First-principles data

diamond cubic Si (Fd-3m), interstitial Mn, charge 0, spin 3/2, about C3v symmetry, nucleus: Si with 4 Si at 2.32 to 2.38 Å and 1 Mn at 2.48 Å, 2.48 Å from the atom with the most spin / DD-PBE0 on HSE06 geometries / net spin within the atom's Voronoi cell: 0.043 electrons